Calculated properties

half-Heusler NaZnSb (F-43m)
functional: HSE06
E_form: -0.33 eV atom⁻¹

Ba3Lu4O9 (#146)
functional: PBEsol+D3(BJ)
E_form: -3.49 eV atom⁻¹

LiIrBiAsO6 (R3)
functional: LDA
E_form: -1.55 eV atom⁻¹

VMnGa2 (#216)
functional: LDA
E_form: -0.05 eV atom⁻¹

NbMo4Pt2Rh (#115)
functional: HSE06
E_form: -0.28 eV atom⁻¹

In5PN2Sb2 (#12)
functional: PBEsol
E_form: 0.23 eV atom⁻¹

Ba2AuCu2 (#166)
functional: r2SCAN+SOC
E_form: -0.20 eV atom⁻¹

ZrSnO4 (#109)
functional: MACE-MPA-0 (machine-learned potential)
E_form: -2.60 eV atom⁻¹

Cs2NaTaSe4 (#121)
functional: PET-OMat-S (machine-learned potential)
E_form: -1.10 eV atom⁻¹

Ga7N3As4 (#146)
functional: MS2
remark: doubtful: it includes the strain energy of another functional's geometry
E_form: -0.25 eV atom⁻¹

NaKS (#216)
functional: r2SCAN
E_form: -1.20 eV atom⁻¹

Ba2Mg3Al (#166)
functional: mBEEF
E_form: -0.10 eV atom⁻¹

Zr6CdGa (#200)
functional: r2SCAN
E_form: -0.23 eV atom⁻¹

Ag3Cu (#139)
functional: r2SCAN
E_form: 0.09 eV atom⁻¹

Al4AsO3 (#139)
functional: r2SCAN
E_form: -0.94 eV atom⁻¹

ordered In1.5Al0.5S3 (#8)
functional: LDA
E_form: -0.89 eV atom⁻¹

In4Ga3P3As4 (#160)
functional: revTPSS
remark: doubtful: it includes the strain energy of another functional's geometry
E_form: -0.20 eV atom⁻¹

KBa2O6At (R-3)
functional: PBEsol
E_form: -1.73 eV atom⁻¹

MnHfBr6 (R-3)
functional: PBEsol
E_form: -1.24 eV atom⁻¹

Al4PN3 (#221)
functional: r2SCAN
E_form: -0.61 eV atom⁻¹

BaAgZnIn (R3m)
functional: HSE06
E_form: -0.27 eV atom⁻¹

Al2Te2BrI (#8)
functional: rVV10
E_form: -0.78 eV atom⁻¹

ordered TaW0.5Mo1.5 (#123)
functional: LDA
remark: doubtful: it includes the strain energy of another functional's geometry
E_form: -0.14 eV atom⁻¹

Ba6GeO8 (#225)
functional: WC
remark: doubtful: it includes the strain energy of another functional's geometry
E_form: -2.34 eV atom⁻¹